First-principles data

compound	space group	system	method	remark	result
CdZn3Se2Te2	No. 8	+3.6% biaxial strain in the (001) plane	DFT (r2SCAN)	-	E_strain 16.07 meV per atom; mean in-plane stress σ_∥ (positive = tensile) 2.553 GPa
Rb2TeSOF4	No. 8	-	SevenNet-0 (machine-learned potential)	-	ΔE_f -1.85 eV per atom
CaAl2O4	No. 227	-	SevenNet-l3i5+D3(BJ) (machine-learned potential)	-	lowest optical phonon frequency at Γ (imaginary shown as negative) 213.7 cm-1
Ge2BiSbSe5	No. 8	+1% uniaxial strain along [100]	evGW@r2SCAN	-	calculated minimum direct energy gap 0.511 eV
Cs2SeS2	Cmc21	-	N12	doubtful: it includes the strain energy of another functional's geometry	ΔE_f -0.75 eV per atom
LuScTe2BrCl	No. 25	+3% biaxial strain in the (001) plane, other dimensions held	rVV10	-	E_strain 15.84 meV per atom; mean in-plane stress σ_∥ (positive = tensile) 2.502 GPa
Rb2TeBr6	No. 87	-	DFT (r2SCAN)	without LO-TO splitting	maximum zone-center phonon frequency (no LO-TO splitting) 190 cm-1
RbNaCdSnS4	No. 82	-	DFT-PBEsol	without LO-TO splitting	maximum zone-center phonon frequency (no LO-TO splitting) 347 cm-1
CdSnS3	R-3	-	DFT (LDA)	-	electron band mass 0.07 m0
CaSc2O4	Cmcm	-	hybrid DFT (HSE06)	-	calculated minimum direct energy gap 4.689 eV
LaZrTaO6	No. 163	-	DFT-PBEsol	-	ΔE_f -3.31 eV per atom
SrNb2Cu2	No. 139	-	DFT (r2SCAN)	-	ΔE_f 0.34 eV per atom